When BaSrTi<sub>2</sub>O<sub>6</sub> (BST 50/50) (P4/mmm, #123) (uniaxially strained by -2.4% along [100]) is calculated with DFT (PBEsol), the CBM effective mass is 0.54 m₀.